Q: What does HSE06+D3(BJ) give for C₇H₅Br₂NO₂ [P-1] (-3% uniaxial strain along [001])?
A: The CBM effective mass is 5.10 m_0.

Q: What does DFT (PBEsol) give for C₃H₉Br₂IS [C2/c] (remark: doubtful)?
A: The CBM effective mass is 3.42 m_0.

Task: estimate the DFT (PBEsol) result for La₂SiO₅ [C2/c].
Answer: CBM effective mass 0.70 m_0

Task: estimate the HSE06+D3 result for SbOBr [P4/nmm] (+3% biaxial strain in the (001) plane).
Answer: CBM effective mass 0.34 m_0

Task: estimate the PBEsol+D3 result for C₂₅H₂₃NSe [C2] (remark: doubtful).
Answer: CBM effective mass 2.81 m_0

Q: What does DFT (PBEsol) give for Na3NbSe2Te2 [Fmm2]?
A: The CBM effective mass is 0.79 m_0.

Q: What does r2SCAN meta-GGA give for ordered Hf₀.₇₅Zr₀.₂₅O₂ [P-4m2] (-3% biaxial strain in the (001) plane)?
A: The CBM effective mass is 1.21 m_0.

Q: What does DFT (PBEsol) give for PNO [Cc]?
A: The CBM effective mass is 1.15 m_0.

Task: estimate the EV93 result for C₇H₈P₄Te [P2₁].
Answer: CBM effective mass 4.14 m_0

Task: estimate the DFT (PBEsol) result for CsGeSbI₆ [P-31c].
Answer: CBM effective mass 0.52 m_0

Q: What does rVV10 give for C₁₈H₈Se₄ [P2₁/c]?
A: The CBM effective mass is 3.14 m_0.

Q: What does r2SCAN+rVV10 give for SrLaFeSnO₆ [Pc] (remark: not the ground state)?
A: The CBM effective mass is 1.67 m_0.